Computed values

compound	functional	remark	distance to the nearest Mo atom (at the easiest hop's saddle) [Å]	height above the clean surface's outermost atom (at the easiest hop's saddle) [Å]	Bader charge (at the easiest hop's saddle) [e]	magnitude of its Hirshfeld spin moment (at the easiest hop's saddle) [μB]
C/Mo(100) (single adatom)	GGA-PBEsol	probably depends on the cell's size	1.96	0.35	-1.15	0.00